## amorphous In-Ga-Zn oxide (In:Ga:Zn = 2:1:1), O atom (bonded to 2 In and 2 Zn at 2.04 to 2.15 Å), defect-free, quenched sample 4
DFT (r2SCAN) results
remark: such values missed their lab check; a learned potential made the glass; the sign means little, as η is near 1
nuclear quadrupole coupling constant C_Q of ¹⁷O: -3.71 MHz
asymmetry parameter η of the electric field gradient tensor: 0.99

## hexagonal CdS, Ti_Cd
hybrid DFT (HSE06) results
remark: this method missed its lab check on levels
emission linewidth at 300 K for electron capture by the +2 charge state: 0.42 eV

## amorphous InGaZnO4 with 6.9 OH per nm², reaction O-Ti(OiPr)3* + H2O → O-Ti(OH)(OiPr)2* + iPrOH (co-reactant's ligand exchange; following O-H* + Ti(OiPr)4 → O-Ti(OiPr)3* + iPrOH; the grafted Ti is bonded to one O and one OH of the surface), 1.16 nm² cell
transition-state theory on rev-vdW-DF2//r²SCAN+rVV10 results
remark: r2SCAN+rVV10 missed its lab check on barriers; one patch of a glass that a learned potential made; the products lie above the transition state
log₁₀ of the rate of crossing the barrier from the gas, per free site, in s⁻¹, at p = 1 Torr and T = 200 °C: 2.8
log₁₀ of the rate of crossing the barrier from the gas, per free site, in s⁻¹, at p = 1 Torr and T = 300 °C: 2.6
log₁₀ of the rate of crossing the barrier from the gas, per free site, in s⁻¹, at p = 1 Torr and T = 400 °C: 2.6
log10 k_ads→TS (k in s⁻¹) at 100 °C: 1.6
log10 k_ads→TS (k in s⁻¹) at 200 °C: 3.9
log10 k_ads→TS (k in s⁻¹) at 300 °C: 5.4

## AlH(CH3)Cl adsorbed on Al/Sc-terminated Al3Sc(111)
RPBE//rev-vdW-DF2 results
remark: the same calculation in rev-vdW-DF2 missed its lab check on binding energies; some starts fell apart, so it may be short-lived
adsorption free energy in the harmonic approximation at 200 °C and 10 Pa: 0.30 eV
adsorption free energy in the harmonic approximation at 300 °C and 10 Pa: 0.56 eV
adsorption free energy in the harmonic approximation at 400 °C and 10 Pa: 0.82 eV

## bare Cu(111), surface Cu atom (bonded to 9 Cu, and to Cl of the adsorbate; level with the adsorbate-free surface's top heavy atom; one of 10 alike) beside reacted SnCl4 (split into Cl2Sn (on Cu) and 2 × Cl (on Cu)), coverage 1.14 per nm²
PBEsol ΔSCF on r²SCAN+rVV10 geometries results
remark: its lab check passed, but had no case like this; other products may be lower
Cu 2p3/2 BE (vs. EF, one-point calibration to experiment): 932.62 eV
binding energy offset of the copper 2p3/2 photoemission peak from the substrate's own peak: -0.19 eV

## AlH(N(CH3)2) adsorbate on the Al/Ir-terminated (110) surface of IrAl
RPBE//rev-vdW-DF2 results
remark: the same calculation in rev-vdW-DF2 missed its lab check; a bond is so stretched that an adsorbate may be little more than its pieces
formation energy taking Al(s), CH4(g), NH3(g) and H2(g) as the reference states: 0.02 eV

## Cl-terminated Si(100)-(2×1) (one Cl per dimer atom), C atom (bonded to H and 2 N) of intact adsorbed imidazole, coverage 0.85 per nm²
r²SCAN ΔSCF on r²SCAN+rVV10 geometries results
remark: a bond of the surface opens; less sure, as electrons probably drifted into a level that the hole pulls down
BE(C 1s) relative to E_vac of the surface prior to adsorption (single-line experimental calibration): 292.69 eV

## vitreous Si2N2O, reaction Si-O + NH3 → Si-NH2 + H-O of one molecule with one Si-O bond, at one 1.61 Å bond picked as typical, with the attacked Si bonded to 1 O and 3 N, and the leaving O to 2 Si at an angle of 163° to the bond, in the product
r²SCAN+rVV10 results
remark: a learned potential made the glass; other bonds change too
distance between the attacked Si and the leaving O: 3.23 Å
distance of the molecule's nitrogen atom from the attacked silicon atom: 1.79 Å
interatomic distance between the reacting molecule's N and the migrating H: 3.23 Å
distance of the transferred hydrogen atom from the leaving oxygen atom: 0.97 Å